Computed values

Crystal, Space group, System, Theory, Remark, Electron effective mass m* [m_e], observed
AlInN2, #156, (0001) in-plane biaxial strain of +0.5%, DFT-PBEsol, -, 0.15, -
Al5GaP5N, #8, -, DFT-PBE, -, 0.25, -
Ba3SrTa2O9, P-3m1, -, r²SCAN+rVV10, doubtful: the result may have an error that comes from the set-up or the analysis, 0.69, -
CaBe3O4, #121, -, r²SCAN+rVV10, -, 0.51, -
AlTlMg2I8, #65, -, DFT-PBEsol, -, 0.45, -
MoWTe4, #59, -0.75% axial strain in the [001] direction, rVV10, doubtful, 0.52, -
Ti2PbBaO6, #38, -, WC, doubtful, 0.71, -
Ga3InSe2S2, #156, -, revTPSS, -, 0.15, -
Sn3SiO8, #148, (0001) in-plane biaxial strain of +2.4%, mBJ, -, 0.23, -
α-quartz SiO2, #152, (0001) in-plane biaxial strain of +2.4%, DFT (r2SCAN), -, 0.51, "SiO2 (amorphous): electron mass = 0.5 m_e (film, tunnelling effective mass, thermally grown thin oxide, Fowler-Nordheim tunnelling)"
ZnPt3O6, #65, -, DFT (r2SCAN), -, 1.63, -
NbOBrI, -, "sheet, +0.75% biaxial strain in its plane", DFT-PBE, -, 0.70, -
Ca3AsSb, #25, -, DFT-PBE, doubtful, 0.78, -
AgLiCl2, #166, "-3% strain along the [0001] axis, no transverse cell relaxation", DFT-PBE, -, 0.39, -
ScGa3O6, #8, -3.6% biaxial (001) strain at constant perpendicular cell length, DFT-PBEsol, -, 0.33, -
GaIn2BAs4, #82, (100) in-plane biaxial strain of +1%, AM05, -, 0.04, -